Computed values

## CdZn₂S₃(010) surface [Cc, No. 9], 11.7 Å film
HSE06 results
ionization energy: 6.62 eV

## TiTa₂ [I4/mmm, No. 139]
r2SCAN+SOC results
density of states within about 0.4 eV of the Fermi level: 1.546 states/eV per atom

## ScAlGe, film, in (100) orientation,, about 8 Å thick (on the ordered crystal's own axes), with Ga for the outermost Al
r2SCAN results
density of states within about 0.2 eV of the Fermi level: 0.447 states/eV per atom

## K2UO4 [I4/mmm], (001) surface, 19.8 Å film
r2SCAN results
surface energy: 0.23 J/m2